Calculated properties

r²SCAN+rVV10 predicts that monoclinic (P21/c) Hf0.5Zr0.5O2 with K on 6.25% of the cation sites and compensating vacancies on 4.69% of the O sites (stress-free, one quasi-random Hf15Zr15K2O61 cell) has a monoclinic angle of 98.6 degrees and a volume per cation site of 34.98 Å³.